crystal	case	functional	remark	net Bader charge on the Ga atom [e]	Q_Bader(ligands, total) [e]	Δz(Ga), outward positive [Å]	shortest bond length between the Ga atom and the surface [Å]	no. of Ga-surface bonds left
fivefold site of GaF3(01-12)	top Ga atom (originally bonded to 5 F) carrying 3 CF3COO (the surface has 3 F fewer), surface unit cell of 2.01 nm²	r2SCAN+rVV10	a state may be metastable	2.17	-2.02	0.34	1.89	3